{"compound": "reaction Al(CH3CH(CH2)CH3)2(Cp)* → Al(CH3CH(CH2)CH3)(Cp)* + CH3CH(CH2)CH3* on Al-terminated Al3Ti(110)", "method": "optB88-vdW//rev-vdW-DF2", "remark": "this method puts whole depositions too far uphill", "Δ_rE for separately adsorbed species [eV]": -0.63}
{"compound": "clean W(110)", "system": "reaction CH3O3S* + H2 → MeSO3H + H* at a full inhibitor layer of methanesulfonic acid (bound by MeSO3H → CH3SO3* + ½ H2; 6.1 per nm²), 1.48 nm² cell", "method": "RPBE//r2SCAN+rVV10", "remark": "r2SCAN+rVV10 missed its lab check on layers' densities and losses", "reaction energy with the products still adsorbed, referenced to the separated reactants [eV]": 0.49, "ΔE, separated reactants → separated products [eV]": -0.86, "energy required to desorb the gaseous product [eV]": -1.35}
{"compound": "surface reaction CFCOH_ads → CFCO_ads + H_ads on single-crystal Ru(0001)", "method": "r2SCAN+rVV10//rev-vdW-DF2", "remark": "not checked against measurements", "Δ_rE for separately adsorbed species [eV]": -0.36}
{"compound": "the reaction MoF6* + SiCl3* → MoF5* + SiCl3F* on Si-terminated tetragonal MoSi2(112)", "method": "RPBE//rev-vdW-DF2", "remark": "this method puts whole depositions too far uphill", "Δ_rE for separately adsorbed species [eV]": 0.28}